Computed values

Crystal; Symmetry; System; Method; Average electron effective mass [m0]
AlAsO4; C2221; biaxially strained by -3% in the (001) plane, cell otherwise fixed; GGA-PBEsol; 0.53